Computed values

Task: estimate the HSE06 on r²SCAN geometries result for a Zn atom (bonded to 4 O; 3.87 Å from the defect) at an O vacancy holding one H (charge -1; as H on metal; the missing O was bonded to 1 In, 1 Ga and 2 Zn; nearest metals Zn at 1.8 Å, In at 2.0 Å, Ga at 2.2 Å, Zn at 2.3 Å and In at 3.4 Å) in melt-quenched amorphous InGaZnO4 (quench rate 270 K/ps) (remark: such values missed their lab check; a learned potential made the glass; it may ionize in a larger cell; metals trap two of the electrons, and in HSE06 such forms are almost never as stable as charge +1; includes a lasting rearrangement of the glass).
Answer: QCC C_Q for Zn-67 18.9 MHz